DFT results

According to DFT-HSE06, Ca5S4Se (space group C2/m) has a shortest nearest-neighbor distance of 2.833 Å.
According to DFT-PBEsol, BaAg2Bi2 (space group P21/m) has a shortest nearest-neighbor distance of 2.785 Å.
According to DFT-r2SCAN, AuAgSn2 (space group P21/m) has a shortest nearest-neighbor distance of 2.830 Å.
At the DFT-r2SCAN level, Pd5Ag2 (space group C2/c) shows a shortest nearest-neighbor distance of 2.755 Å.
At the DFT-r2SCAN level, Nb5TiC6 (space group C2/m) shows a shortest nearest-neighbor distance of 2.200 Å.
At the DFT-r2SCAN level, Cs4RhO4 (space group C2/m) shows a shortest nearest-neighbor distance of 1.916 Å.
According to DFT-r2SCAN, NaAuSe2 (space group P21/c) has a shortest nearest-neighbor distance of 2.473 Å.
According to DFT-r2SCAN, Sc2CrC2 (space group C2/m) has a shortest nearest-neighbor distance of 1.839 Å.
According to DFT-HSE06, Ag2HgGeSSe3 (space group Cm) has a shortest nearest-neighbor distance of 2.236 Å.
According to DFT-PBEsol, Ca2Mn2P2N (space group C2/m) has a shortest nearest-neighbor distance of 1.751 Å.
At the DFT-r2SCAN level, NbW2Mo8 (space group C2/m) shows a shortest nearest-neighbor distance of 2.705 Å.
According to DFT-r2SCAN, MoSi3C4 (space group Cm) has a shortest nearest-neighbor distance of 1.867 Å.